TlCeSn2Br8 (P2/m); r²SCAN+U; distance to the next valence band of its spin 0.14 eV; distance to the valence top of the other spin 0.14 eV